formula; case; method; interatomic distance d(Mg-I) [Å]; interatomic distance d(Mg-O) [Å]; I-Mg-O bond angle [degrees]
gaseous MgI(OH)⁻; doublet, anion of: hydroxoiodomagnesium; ωB97X-D3(BJ); 2.716; 1.871; 115